Relaxed structures from a DFT study of interstitial H near the interface of pseudomorphic Al0.25Ga0.75As on GaAs(001)

They can include metastable forms and reference structures, such as a clean host or a free molecule. Learned potentials proposed many of the starting structures, and made any amorphous part.

A periodic cell (Al12As96Ga84H, net moment 1 μB), relaxed in r2SCAN:
193
Lattice="11.3359 0 0 0 11.3359 0 0 0 34.0223" pbc="T T T"
As 1.419 1.408 0.693
As 7.089 1.407 0.693
As 4.258 4.247 0.695
As 9.927 4.246 0.69
As 1.421 7.075 0.693
As 7.087 7.076 0.692
As 4.264 9.91 0.686
As 9.926 9.915 0.694
Ga 0.005 2.828 2.11
Ga 5.674 2.825 2.11
Ga 2.839 5.66 2.114
Ga 8.508 5.66 2.105
Ga 0.007 8.494 2.11
Ga 5.675 8.493 2.112
Ga 2.846 11.322 2.098
Ga 8.508 11.329 2.114
As 4.261 1.396 3.516
As 9.929 1.409 3.527
As 1.422 4.24 3.527
As 7.095 4.241 3.52
As 4.261 7.074 3.528
As 9.928 7.072 3.52
As 1.435 9.908 3.516
As 7.093 9.908 3.528
Ga 2.841 2.807 4.926
Ga 8.51 2.827 4.941
Ga 0.005 5.658 4.942
Ga 5.68 5.653 4.938
Ga 2.843 8.491 4.942
Ga 8.515 8.488 4.937
Ga 0.026 11.327 4.927
Ga 5.677 11.325 4.943
As 4.266 4.21 6.332
As 9.958 9.902 6.332
As 1.426 1.406 6.362
As 7.098 1.405 6.356
As 9.928 4.24 6.362
As 1.427 7.07 6.356
As 7.099 7.069 6.352
As 4.259 9.908 6.36
Ga 2.843 5.615 7.732
Ga 8.553 11.325 7.732
Ga 0.008 2.824 7.783
Ga 5.675 2.816 7.777
Ga 8.512 5.657 7.778
Ga 0.016 8.493 7.777
Ga 5.682 8.486 7.766
Ga 2.844 11.325 7.779
As 4.261 7.017 9.132
As 7.152 9.907 9.132
As 4.252 1.407 9.205
As 9.927 1.405 9.195
As 1.428 4.241 9.195
As 7.092 4.235 9.192
As 9.933 7.076 9.192
As 1.425 9.916 9.205
Ga 5.764 0.004 10.526
Ga 2.828 8.404 10.526
Ga 2.836 2.834 10.632
Ga 8.505 2.823 10.616
Ga 0.009 5.663 10.616
Ga 5.675 5.653 10.607
Ga 8.515 8.493 10.607
Ga 11.334 11.332 10.631
As 4.568 9.6 11.718
As 7.076 1.416 12.04
As 1.353 1.48 12.047
As 4.248 4.26 12.039
As 9.911 4.258 12.029
As 7.126 7.042 12.022
As 1.416 7.092 12.04
As 9.909 9.921 12.039
H 3.572 10.601 12.668
Ga 8.495 0.007 13.46
Ga 5.652 2.843 13.461
Ga 11.296 2.873 13.467
Ga 2.826 5.674 13.46
Ga 8.516 5.653 13.454
Ga 5.745 8.424 13.467
Ga 11.326 8.517 13.461
Ga 2.626 0.209 13.662
As 9.897 1.434 14.885
As 4.235 1.494 14.946
As 1.401 4.271 14.885
As 7.072 4.263 14.877
As 4.234 7.103 14.876
As 9.906 7.098 14.877
As 1.342 9.934 14.945
As 7.067 9.934 14.875
Ga 5.643 0.013 16.304
Ga 11.276 0.019 16.342
Ga 8.479 2.848 16.303
Ga 2.814 2.894 16.347
Ga 5.651 5.683 16.296
Ga 11.321 5.69 16.299
Ga 2.82 8.527 16.307
Ga 8.486 8.519 16.299
As 1.394 1.436 17.723
As 7.063 1.429 17.719
As 4.24 4.298 17.747
As 9.906 4.267 17.713
As 1.401 7.103 17.719
As 7.069 7.097 17.712
As 4.237 9.936 17.724
As 9.875 9.933 17.747
Ga 2.814 0.02 19.137
Ga 5.652 2.851 19.137
Ga 11.317 2.852 19.139
Ga 8.488 5.681 19.13
Ga 5.655 8.514 19.136
Ga 11.319 8.518 19.137
Ga 8.467 0.017 19.153
Ga 2.817 5.703 19.153
As 4.234 1.434 20.554
As 9.899 1.434 20.556
As 1.403 4.266 20.557
As 7.076 4.263 20.553
As 4.237 7.111 20.566
As 9.902 7.098 20.553
As 1.404 9.932 20.555
As 7.062 9.928 20.567
Al 5.647 0.014 21.97
Al 11.321 0.015 21.963
Ga 2.819 2.849 21.977
Ga 8.489 2.849 21.979
Al 5.657 5.681 21.964
Al 11.321 5.681 21.966
Ga 2.82 8.523 21.983
Ga 8.489 8.513 21.978
As 1.401 1.424 23.385
As 7.069 1.424 23.386
As 4.245 4.266 23.385
As 9.912 4.266 23.388
As 1.402 7.092 23.386
As 7.071 7.09 23.387
As 4.241 9.938 23.394
As 9.913 9.933 23.385
Ga 2.821 0.013 24.808
Ga 8.492 0.009 24.803
Ga 5.658 2.844 24.804
Ga 11.326 2.844 24.804
Ga 2.824 5.678 24.803
Ga 8.492 5.677 24.806
Ga 5.658 8.511 24.805
Ga 11.326 8.512 24.804
As 4.242 1.426 26.222
As 9.91 1.424 26.221
As 1.412 4.256 26.221
As 7.079 4.256 26.222
As 4.242 7.092 26.221
As 9.911 7.093 26.221
As 1.41 9.924 26.223
As 7.08 9.924 26.221
Al 5.662 0.005 27.63
Al 11.329 0.006 27.631
Ga 2.828 2.84 27.642
Ga 8.496 2.839 27.642
Al 5.662 5.673 27.63
Al 11.33 5.673 27.63
Ga 2.828 8.507 27.642
Ga 8.496 8.507 27.642
As 1.41 1.415 29.051
As 7.078 1.415 29.05
As 4.252 4.257 29.05
As 9.92 4.257 29.05
As 1.41 7.083 29.05
As 7.078 7.083 29.05
As 4.252 9.925 29.051
As 9.92 9.925 29.05
Ga 2.832 0.001 30.469
Ga 8.5 0.001 30.467
Ga 5.666 2.835 30.468
Ga 11.334 2.835 30.468
Ga 2.832 5.668 30.467
Ga 8.5 5.669 30.469
Ga 5.666 8.502 30.468
Ga 11.334 8.503 30.468
As 4.251 1.416 31.886
As 9.919 1.415 31.884
As 1.419 4.248 31.884
As 7.087 4.247 31.886
As 4.252 7.082 31.883
As 9.919 7.084 31.886
As 1.419 9.915 31.886
As 7.088 9.915 31.884
Ga 2.836 2.831 33.304
Ga 8.504 2.829 33.303
Al 0.003 5.665 33.295
Al 5.669 5.664 33.297
Ga 2.837 8.495 33.302
Ga 8.504 8.499 33.304
Al 0.002 11.333 33.296
Al 5.673 11.332 33.294

A periodic cell (Al12As96Ga84H, net moment 1 μB), relaxed in r2SCAN:
193
Lattice="11.3359 0 0 0 11.3359 0 0 0 34.0223" pbc="T T T"
As 1.414 1.416 0.698
As 7.082 1.415 0.698
As 4.253 4.254 0.697
As 9.921 4.255 0.698
As 1.414 7.083 0.698
As 7.082 7.083 0.698
As 4.253 9.922 0.698
As 9.921 9.922 0.697
Ga 2.835 0.002 2.117
Ga 8.503 0.002 2.117
Ga 0.001 2.836 2.117
Ga 5.669 2.836 2.117
Ga 2.835 5.67 2.116
Ga 8.503 5.67 2.117
Ga 0.001 8.504 2.116
Ga 5.669 8.504 2.117
As 4.253 1.419 3.533
As 9.921 1.419 3.532
As 1.418 4.254 3.533
As 7.086 4.254 3.532
As 4.253 7.086 3.532
As 9.921 7.087 3.533
As 1.417 9.922 3.532
As 7.086 9.922 3.533
Ga 0.002 0.004 4.95
Ga 5.67 0.004 4.949
Ga 2.837 2.838 4.949
Ga 8.505 2.838 4.948
Ga 0.003 5.672 4.949
Ga 5.671 5.672 4.95
Ga 2.836 8.506 4.946
Ga 8.505 8.506 4.949
As 1.419 1.422 6.366
As 7.088 1.421 6.364
As 4.254 4.255 6.366
As 9.922 4.255 6.364
As 1.421 7.09 6.364
As 7.088 7.089 6.366
As 4.253 9.922 6.363
As 9.922 9.923 6.366
Ga 2.838 0.004 7.78
Ga 8.506 0.007 7.782
Ga 0.004 2.841 7.782
Ga 5.673 2.839 7.782
Ga 2.839 5.675 7.781
Ga 8.508 5.673 7.782
Ga 0.006 8.508 7.781
Ga 5.671 8.507 7.78
As 4.255 1.421 9.195
As 9.923 1.425 9.198
As 1.421 4.261 9.197
As 7.091 4.256 9.198
As 4.256 7.091 9.2
As 9.927 7.09 9.197
As 1.422 9.926 9.2
As 7.087 9.925 9.195
Ga 0.002 0.007 10.615
Ga 5.674 0.007 10.613
Ga 2.841 2.842 10.607
Ga 8.509 2.843 10.617
Ga 0.01 5.68 10.62
Ga 5.674 5.671 10.615
Ga 2.839 8.508 10.616
Ga 8.509 8.51 10.607
As 1.419 1.433 12.025
As 7.09 1.424 12.031
As 4.257 4.252 12.027
As 9.927 4.261 12.034
As 1.427 7.096 12.04
As 7.099 7.088 12.025
As 4.258 9.927 12.032
As 9.918 9.926 12.027
Ga 2.85 0.031 13.435
Ga 8.508 0.009 13.447
Ga 5.676 2.842 13.447
Ga 5.697 8.52 13.436
Ga 0.009 2.848 13.454
Ga 2.851 5.676 13.454
Ga 8.514 5.679 13.455
Ga 0.007 8.521 13.453
As 4.314 7.071 14.849
As 1.402 9.985 14.848
As 4.26 1.429 14.869
As 9.918 1.431 14.865
As 1.427 4.262 14.873
As 7.098 4.252 14.865
As 9.929 7.096 14.873
As 7.096 9.929 14.869
H 1.714 7.384 15.131
Ga 2.755 8.425 16.212
Ga 11.325 0.029 16.295
Ga 2.836 2.839 16.288
Ga 8.494 2.828 16.289
Ga 0.004 5.673 16.297
Ga 5.696 5.658 16.295
Ga 8.506 8.506 16.288
Ga 5.651 11.32 16.284
As 1.418 1.425 17.709
As 7.071 1.405 17.7
As 9.913 4.246 17.703
As 4.257 4.255 17.705
As 7.092 7.087 17.709
As 4.211 9.88 17.661
As 9.922 9.926 17.705
As 1.396 7.065 17.766
Ga 5.665 2.828 19.12
Ga 11.33 2.835 19.124
Ga 2.844 5.653 19.147
Ga 8.502 5.663 19.124
Ga 5.649 8.502 19.103
Ga 11.32 8.513 19.147
Ga 2.832 11.319 19.103
Ga 8.495 11.334 19.12
As 4.243 1.407 20.531
As 9.912 1.416 20.541
As 7.083 4.245 20.541
As 4.253 7.088 20.548
As 1.419 9.922 20.548
As 7.074 9.912 20.531
As 1.414 4.24 20.552
As 9.907 7.083 20.552
Al 5.664 11.333 21.948
Al 11.33 0.001 21.955
Ga 2.831 2.819 21.965
Ga 8.498 2.831 21.965
Al 5.668 5.664 21.955
Al 11.334 5.667 21.957
Ga 2.831 8.501 21.967
Ga 8.486 8.5 21.965
As 1.408 1.408 23.381
As 7.076 1.409 23.373
As 4.251 4.248 23.372
As 9.919 4.253 23.377
As 1.411 7.08 23.378
As 7.075 7.077 23.381
As 4.253 9.922 23.376
As 9.915 9.92 23.372
Ga 5.665 2.831 24.794
Ga 11.332 2.833 24.797
Ga 2.832 5.663 24.794
Ga 8.5 5.666 24.797
Ga 5.663 8.5 24.798
Ga 11.33 8.501 24.794
Ga 2.831 11.332 24.798
Ga 8.498 11.334 24.794
As 4.247 1.416 26.215
As 9.913 1.416 26.214
As 1.416 4.248 26.215
As 7.083 4.246 26.214
As 4.245 7.083 26.215
As 9.915 7.085 26.215
As 1.414 9.914 26.215
As 7.083 9.916 26.215
Ga 2.832 2.832 27.637
Ga 8.499 2.832 27.637
Al 5.666 5.666 27.625
Al 11.334 5.667 27.626
Ga 2.83 8.499 27.637
Ga 8.499 8.501 27.637
Al 5.665 11.334 27.626
Al 11.333 11.334 27.625
As 1.41 1.411 29.048
As 7.078 1.411 29.048
As 4.253 4.254 29.048
As 9.92 4.253 29.047
As 1.41 7.079 29.049
As 7.078 7.079 29.048
As 4.252 9.921 29.047
As 9.921 9.922 29.048
Ga 8.5 -0.001 30.468
Ga 5.666 2.833 30.468
Ga 11.334 2.833 30.467
Ga 2.833 5.667 30.468
Ga 8.5 5.667 30.467
Ga 5.666 8.501 30.467
Ga 11.334 8.501 30.468
Ga 2.832 11.335 30.467
As 4.248 1.417 31.886
As 9.917 1.417 31.886
As 1.416 4.249 31.886
As 7.084 4.25 31.886
As 4.249 7.085 31.887
As 9.916 7.085 31.886
As 1.416 9.918 31.887
As 7.084 9.917 31.886
Al 0 0.001 33.299
Al 5.668 0.001 33.299
Ga 2.833 2.834 33.307
Ga 8.502 2.835 33.307
Al 0 5.669 33.299
Al 5.668 5.669 33.299
Ga 2.833 8.502 33.307
Ga 8.501 8.502 33.307

A periodic cell (Al12As96Ga84H, charge -1), relaxed in r2SCAN:
193
Lattice="11.3359 0 0 0 11.3359 0 0 0 34.0223" pbc="T T T"
As 1.417 1.41 0.693
As 7.087 1.408 0.694
As 4.255 4.25 0.697
As 9.926 4.248 0.688
As 1.419 7.076 0.694
As 7.083 7.079 0.692
As 4.265 9.908 0.682
As 9.924 9.919 0.697
Ga 0.002 2.83 2.116
Ga 5.672 2.826 2.117
Ga 2.837 5.663 2.124
Ga 8.506 5.662 2.107
Ga 0.006 8.496 2.117
Ga 5.672 8.495 2.122
Ga 2.848 11.32 2.096
Ga 8.505 11.331 2.124
As 4.26 1.39 3.512
As 9.927 1.412 3.53
As 1.419 4.242 3.53
As 7.094 4.247 3.518
As 4.258 7.078 3.535
As 9.922 7.073 3.518
As 1.441 9.91 3.512
As 7.089 9.911 3.534
Ga 2.838 2.798 4.926
Ga 8.505 2.833 4.948
Ga -0.001 5.663 4.949
Ga 5.681 5.656 4.948
Ga 8.512 8.487 4.947
Ga 0.034 11.33 4.927
Ga 2.842 8.497 4.959
Ga 5.671 11.326 4.96
As 4.269 4.195 6.317
As 9.973 9.899 6.317
As 1.424 1.408 6.368
As 7.101 1.41 6.357
As 9.925 4.243 6.365
As 1.422 7.068 6.356
As 7.093 7.075 6.362
As 4.259 9.909 6.378
Ga 2.852 5.601 7.718
Ga 8.566 11.316 7.719
Ga 0.004 2.828 7.797
Ga 5.674 2.817 7.789
Ga 8.508 5.66 7.79
Ga 0.015 8.494 7.789
Ga 5.681 8.487 7.809
Ga 2.84 11.329 7.8
As 4.219 7.01 9.123
As 7.158 9.949 9.123
As 4.238 1.428 9.218
As 9.916 1.411 9.194
As 7.082 4.246 9.203
As 1.421 4.252 9.194
As 9.922 7.086 9.202
As 1.405 9.93 9.218
Ga 5.716 0.013 10.57
Ga 11.324 0.017 10.644
Ga 2.816 2.845 10.644
Ga 8.496 2.826 10.621
Ga 0.006 5.672 10.621
Ga 5.668 5.693 10.612
Ga 2.82 8.452 10.57
Ga 8.476 8.5 10.612
As 4.914 9.254 11.381
As 9.934 4.235 12.031
As 4.247 4.271 12.041
As 9.898 9.922 12.041
As 7.063 1.431 12.052
As 1.375 1.458 12.068
As 7.137 7.032 12.062
As 1.401 7.104 12.051
H 3.628 10.553 12.644
Ga 8.538 5.631 13.445
Ga 8.482 0.009 13.459
Ga 2.741 0.094 13.549
Ga 5.643 2.851 13.477
Ga 11.317 2.853 13.467
Ga 2.825 5.687 13.459
Ga 5.704 8.464 13.477
Ga 11.319 8.526 13.477
As 9.893 1.433 14.886
As 4.212 1.48 14.93
As 1.401 4.276 14.886
As 7.077 4.266 14.885
As 4.225 7.11 14.892
As 9.902 7.094 14.885
As 7.06 9.943 14.892
As 1.357 9.956 14.927
Ga 5.636 0.033 16.296
Ga 11.284 0.017 16.326
Ga 8.476 2.847 16.302
Ga 2.817 2.887 16.331
Ga 5.648 5.687 16.292
Ga 11.323 5.694 16.298
Ga 2.801 8.534 16.3
Ga 8.482 8.522 16.296
As 1.391 1.439 17.722
As 7.062 1.43 17.727
As 4.24 4.292 17.743
As 9.905 4.268 17.715
As 1.4 7.104 17.727
As 7.065 7.101 17.716
As 4.232 9.94 17.719
As 9.883 9.934 17.742
Ga 2.813 0.021 19.129
Ga 8.47 0.014 19.145
Ga 5.65 2.853 19.136
Ga 11.317 2.853 19.134
Ga 2.82 5.701 19.145
Ga 8.486 5.684 19.125
Ga 5.649 8.52 19.128
Ga 11.317 8.52 19.136
As 4.231 1.434 20.557
As 9.899 1.434 20.557
As 1.403 4.268 20.557
As 7.074 4.266 20.557
As 4.237 7.111 20.566
As 9.9 7.099 20.556
As 1.403 9.935 20.557
As 7.062 9.93 20.566
Al 5.647 0.015 21.967
Al 11.32 0.016 21.962
Ga 2.818 2.849 21.972
Ga 8.487 2.849 21.974
Al 5.655 5.684 21.963
Al 11.32 5.683 21.963
Ga 2.819 8.523 21.978
Ga 8.486 8.514 21.974
As 1.4 1.425 23.387
As 7.068 1.425 23.387
As 4.243 4.267 23.386
As 9.911 4.267 23.388
As 1.4 7.094 23.387
As 7.069 7.092 23.39
As 4.24 9.938 23.393
As 9.91 9.934 23.386
Ga 2.82 0.013 24.805
Ga 8.49 0.011 24.801
Ga 5.656 2.845 24.802
Ga 11.324 2.845 24.803
Ga 2.822 5.679 24.801
Ga 8.491 5.678 24.804
Ga 5.656 8.513 24.804
Ga 11.324 8.513 24.802
As 4.241 1.427 26.223
As 9.908 1.426 26.222
As 1.41 4.258 26.222
As 7.077 4.257 26.222
As 4.24 7.094 26.223
As 9.909 7.094 26.222
As 1.408 9.926 26.223
As 7.078 9.926 26.223
Al 5.66 0.007 27.631
Al 11.328 0.007 27.631
Ga 2.826 2.841 27.642
Ga 8.494 2.841 27.642
Al 5.66 5.675 27.63
Al 11.328 5.675 27.631
Ga 2.826 8.509 27.642
Ga 8.494 8.509 27.642
As 1.408 1.417 29.051
As 7.076 1.417 29.051
As 4.251 4.258 29.05
As 9.918 4.259 29.052
As 1.408 7.085 29.051
As 7.077 7.084 29.051
As 4.25 9.927 29.052
As 9.919 9.926 29.05
Ga 2.83 0.003 30.472
Ga 8.499 0.002 30.468
Ga 5.664 2.837 30.471
Ga 11.332 2.837 30.47
Ga 2.83 5.669 30.468
Ga 8.498 5.671 30.472
Ga 5.664 8.504 30.47
Ga 11.332 8.505 30.471
As 4.249 1.418 31.887
As 9.917 1.416 31.884
As 1.418 4.25 31.884
As 7.084 4.249 31.887
As 4.249 7.082 31.882
As 9.917 7.086 31.887
As 1.417 9.917 31.887
As 7.088 9.917 31.883
Ga 2.833 2.834 33.31
Ga 8.502 2.83 33.308
Al 0.002 5.667 33.298
Al 5.666 5.666 33.301
Ga 2.835 8.495 33.306
Ga 8.502 8.502 33.31
Al 5.672 11.334 33.296
Al 11.335 11.335 33.3

A periodic cell (Al12As96Ga84H, net moment 1 μB), relaxed in r2SCAN:
193
Lattice="11.3359 0 0 0 11.3359 0 0 0 34.0223" pbc="T T T"
As 1.421 1.425 0.691
As 7.089 1.423 0.693
As 4.259 4.262 0.693
As 9.928 4.262 0.692
As 1.421 7.091 0.693
As 7.088 7.091 0.692
As 4.261 9.93 0.69
As 9.927 9.93 0.693
Ga 2.846 0.014 2.104
Ga 8.511 0.011 2.111
Ga 0.009 2.846 2.11
Ga 5.677 2.845 2.109
Ga 2.843 5.68 2.111
Ga 8.511 5.68 2.107
Ga 0.009 8.514 2.109
Ga 5.677 8.514 2.11
As 4.261 1.429 3.524
As 9.931 1.429 3.524
As 1.426 4.264 3.526
As 7.095 4.264 3.521
As 4.262 7.098 3.524
As 9.928 7.096 3.523
As 1.43 9.936 3.515
As 7.094 9.931 3.526
Ga 0.02 0.016 4.933
Ga 5.681 0.016 4.94
Ga 2.847 2.85 4.939
Ga 8.515 2.851 4.935
Ga 0.01 5.683 4.94
Ga 5.683 5.684 4.936
Ga 2.847 8.525 4.932
Ga 8.515 8.515 4.939
As 1.428 7.113 6.343
As 9.944 9.932 6.343
As 1.431 1.434 6.355
As 7.101 1.435 6.351
As 4.266 4.27 6.35
As 9.929 4.267 6.355
As 7.098 7.098 6.355
As 4.265 9.935 6.355
Ga 8.535 0.018 7.749
Ga 2.849 5.703 7.749
Ga 2.852 0.021 7.77
Ga 0.014 2.853 7.769
Ga 5.686 2.855 7.765
Ga 8.515 5.684 7.775
Ga 0.013 8.518 7.772
Ga 5.684 8.518 7.769
As 4.272 1.441 9.18
As 9.936 1.431 9.184
As 1.427 4.299 9.158
As 7.098 4.267 9.192
As 4.262 7.104 9.184
As 9.933 7.102 9.193
As 1.433 9.937 9.185
As 7.131 9.932 9.158
Ga 0.022 0.018 10.602
Ga 5.729 0.021 10.558
Ga 8.521 2.846 10.603
Ga 2.853 2.897 10.558
Ga 0.015 5.687 10.609
Ga 5.678 5.689 10.603
Ga 2.849 8.527 10.602
Ga 8.518 8.52 10.609
As 7.104 1.432 12.022
As 1.431 1.5 11.959
As 4.264 4.272 12.022
As 9.93 4.261 12.025
As 1.432 7.106 12.031
As 7.093 7.098 12.026
As 4.332 9.936 11.959
As 9.938 9.936 12.031
Ga 3.008 0.177 13.239
Ga 8.511 0.009 13.447
Ga 0.017 2.851 13.445
Ga 5.687 2.856 13.439
Ga 8.473 5.641 13.44
Ga 2.841 5.679 13.447
Ga 11.254 8.423 13.442
Ga 5.683 8.522 13.445
H 2.033 10.534 14.151
As 9.929 1.425 14.863
As 4.286 1.456 14.864
As 7.079 4.246 14.879
As 1.422 4.264 14.868
As 9.86 7.03 14.874
As 4.255 7.099 14.863
As 7.096 9.925 14.868
As 1.072 9.575 15.235
Ga 2.828 2.835 16.28
Ga 8.497 2.826 16.291
Ga 5.658 5.666 16.287
Ga 11.323 5.656 16.295
Ga 8.488 8.492 16.299
Ga 5.666 11.332 16.277
Ga 11.245 0.019 16.381
Ga 2.85 8.413 16.385
As 1.413 1.415 17.711
As 7.072 1.406 17.71
As 4.241 4.244 17.71
As 9.912 4.239 17.715
As 7.068 7.077 17.715
As 4.25 9.921 17.711
As 1.402 7.02 17.767
As 9.855 9.91 17.767
Ga 5.659 2.828 19.122
Ga 11.325 2.821 19.138
Ga 8.491 5.66 19.129
Ga 5.653 8.493 19.137
Ga 11.321 8.49 19.137
Ga 2.825 11.329 19.131
Ga 2.818 5.615 19.169
Ga 8.446 11.322 19.169
As 4.241 1.413 20.549
As 7.076 4.24 20.547
As 1.409 9.909 20.548
As 9.899 1.406 20.553
As 1.402 4.214 20.583
As 4.235 7.071 20.553
As 9.903 7.075 20.556
As 7.05 9.899 20.583
Ga 2.826 2.809 21.991
Ga 8.492 2.828 21.974
Al 5.66 5.66 21.961
Al 11.323 5.658 21.969
Ga 2.823 8.492 21.974
Ga 8.49 8.49 21.983
Al 5.643 11.331 21.977
Al 11.324 11.327 21.96
As 1.401 1.395 23.393
As 7.07 1.408 23.385
As 4.248 4.246 23.385
As 9.91 4.248 23.389
As 1.402 7.074 23.385
As 7.07 7.069 23.389
As 4.236 9.914 23.393
As 9.914 9.915 23.385
Ga 5.662 2.83 24.805
Ga 11.328 2.828 24.804
Ga 2.828 5.663 24.801
Ga 8.494 5.662 24.808
Ga 5.66 8.496 24.804
Ga 11.329 8.497 24.804
Ga 2.821 11.325 24.814
Ga 8.495 11.332 24.801
As 4.243 1.414 26.221
As 9.911 1.414 26.221
As 1.413 4.245 26.219
As 7.08 4.245 26.225
As 4.243 7.082 26.221
As 9.911 7.082 26.222
As 1.408 9.909 26.229
As 7.08 9.914 26.219
Al 5.665 -0.001 27.63
Al 11.33 -0.001 27.633
Ga 2.831 2.833 27.641
Ga 8.499 2.832 27.643
Al 5.664 5.667 27.631
Al 11.333 5.667 27.63
Ga 2.831 8.498 27.645
Ga 8.498 8.502 27.641
As 1.411 1.413 29.051
As 7.078 1.412 29.051
As 4.252 4.255 29.051
As 9.921 4.255 29.05
As 1.41 7.079 29.052
As 7.078 7.081 29.051
As 4.253 9.923 29.05
As 9.919 9.923 29.052
Ga 2.835 0.003 30.468
Ga 8.502 0.003 30.469
Ga 0.001 2.837 30.468
Ga 5.669 2.837 30.468
Ga 2.835 5.67 30.469
Ga 8.503 5.671 30.468
Ga 0.001 8.505 30.468
Ga 5.669 8.505 30.468
As 4.252 1.422 31.885
As 9.92 1.422 31.885
As 1.419 4.255 31.885
As 7.087 4.254 31.885
As 4.252 7.09 31.885
As 9.92 7.09 31.886
As 1.419 9.922 31.885
As 7.088 9.922 31.885
Al 0.005 0.008 33.296
Al 5.674 0.008 33.295
Ga 2.839 2.843 33.303
Ga 8.507 2.841 33.304
Al 0.005 5.676 33.296
Al 5.673 5.676 33.296
Ga 2.839 8.509 33.304
Ga 8.507 8.51 33.304
